Computed values

r²SCAN+rVV10 run on zircon-type ZrSiO4(100)/tetragonal PbTiO3(100) interface finished: W_sep = 1.46 J m⁻², minimum interfacial distance = 1.89 Å, interface dipole (ID) = 1.58 eV
r²SCAN+rVV10 run on anti-Ruddlesden–Popper Ca4Bi2O(001)/orthorhombic GeAsSe(001) interface finished: W_sep = 0.45 J m⁻², minimum interfacial distance = 3.09 Å, interface dipole (ID) = -0.13 eV
r²SCAN+rVV10 run on cubic SrSe(100)/paraelectric BaAl2O4(0001) interface finished: W_sep = 1.31 J m⁻², minimum interfacial distance = 2.44 Å, interface dipole (ID) = 0.10 eV
r²SCAN+rVV10 run on orthorhombic CuTe(001)/tetragonal PdHg(101) interface finished: W_sep = 0.66 J m⁻², minimum interfacial distance = 2.81 Å, contact potential across the interface = -0.28 eV
r²SCAN+rVV10 run on cubic RuSi(100)/cubic CaSe(100) interface finished: W_sep = 1.07 J m⁻², minimum interfacial distance = 2.67 Å, interface dipole (ID) = 0.98 eV
r²SCAN+rVV10 run on P42/mcm AgTaF6(110) on Fm-3m K2PdCl6(110) finished: W_sep = 0.33 J m⁻², minimum interfacial distance = 2.63 Å, interface dipole (ID) = 0.47 eV
r²SCAN+rVV10 run on cubic perovskite-type KTaO3(110)–Pd(111) interface (remark: this method failed a lab check: a work of adhesion's change between two substrates) finished: W_sep = 0.90 J m⁻², adhesion work (no more than twice the surface energy of the metal) = 0.90 J m⁻², Young–Dupré contact angle = 122 degrees
r²SCAN+rVV10 run on trigonal Er2O2Se(0001)/cubic Cs2TeCl6(111) interface finished: W_sep = 0.41 J m⁻², minimum interfacial distance = 3.13 Å, interface dipole (ID) = 0.97 eV
r²SCAN+rVV10 run on trigonal SiO2(10-10)/tetragonal ZrO2(100) interface finished: W_sep = 2.43 J m⁻², minimum interfacial distance = 1.61 Å, interface dipole (ID) = 2.10 eV
r²SCAN+rVV10 run on SnSe(100) [Pnma]/rhombohedral BaNiF6(11-20) interface finished: W_sep = 0.85 J m⁻², minimum interfacial distance = 1.96 Å, interface dipole (ID) = -2.32 eV
r²SCAN+rVV10 run on I4/mmm Pt2Si(100) on Pmmn Ag3Sn(100) finished: W_sep = 2.33 J m⁻², minimum interfacial distance = 2.67 Å, contact potential across the interface = 0.66 eV
r²SCAN+rVV10 run on I4/mcm TiSb2(110) on Fm-3m Al(111) finished: W_sep = 1.78 J m⁻², minimum interfacial distance = 2.71 Å, contact potential across the interface = 0.50 eV
r²SCAN+rVV10 run on R3m InSe(0001) on F-43m AlAs(111)A finished: W_sep = 0.41 J m⁻², minimum interfacial distance = 2.84 Å, interface dipole (ID) = -0.46 eV
r²SCAN+rVV10 run on hexagonal NiAs(10-10)/cubic ZnSe(110) interface (remark: this method failed a lab check: work of separation) finished: W_sep = 0.38 J m⁻²
r²SCAN+rVV10 run on rhombohedral MoS2(0001)/tetragonal AlGaAs2(112) [zincblende (110)] interface finished: W_sep = 0.25 J m⁻², minimum interfacial distance = 3.41 Å, interface dipole (ID) = 0.13 eV
r²SCAN+rVV10 run on monoclinic Li3TaO4(001)/tetragonal Sr4P2O(110) interface finished: W_sep = 1.00 J m⁻², minimum interfacial distance = 2.08 Å, interface dipole (ID) = 1.53 eV